Simulation summary

Sr$_{3}$H$_{5}$Cl (space group Cmcm, orthorhombic) by r2SCAN → distance between the nearest strontium and hydrogen atoms 2.38 Å, closest H–H contact distance 2.62 Å, distance between the nearest strontium and chlorine atoms 3.09 Å
ScPt intermetallic (space group Cmcm, orthorhombic) by r2SCAN → distance between the nearest scandium and platinum atoms 2.69 Å
Rb$_{2}$NaLiSe$_{2}$ (rubidium sodium lithium selenide) (space group Ibam, orthorhombic) by r2SCAN+rVV10 → distance between the nearest lithium and selenium atoms 2.71 Å, distance between the nearest sodium and selenium atoms 2.87 Å, distance between the nearest rubidium and selenium atoms 3.42 Å
Ta$_{3}$Rh$_{7}$ intermetallic (space group C2/m, monoclinic) by r2SCAN → distance between the nearest tantalum and rhodium atoms 2.64 Å
Gd5YN6 (space group C2/m) by r2SCAN → distance between the nearest yttrium and nitrogen atoms 2.47 Å, distance between the nearest gadolinium and nitrogen atoms 2.48 Å
KPt$_{5}$Ge$_{2}$ (potassium platinum germanide) (space group Immm, orthorhombic) by r2SCAN → distance between the nearest platinum and germanium atoms 2.44 Å, distance between the nearest potassium and germanium atoms 3.18 Å
Li$_{2}$NiNpO$_{6}$ (lithium nickel neptunium oxide) (space group P1, triclinic) by r2SCAN+U → distance between the nearest nickel and oxygen atoms 1.88 Å, distance between the nearest neptunium and oxygen atoms 1.91 Å, distance between the nearest lithium and oxygen atoms 1.95 Å
Rb$_{2}$NpI$_{4}$Cl$_{2}$ (space group C2/m, monoclinic) by r2SCAN+rVV10 → distance between the nearest neptunium and chlorine atoms 2.57 Å, distance between the nearest neptunium and iodine atoms 3.00 Å, distance between the nearest rubidium and chlorine atoms 3.36 Å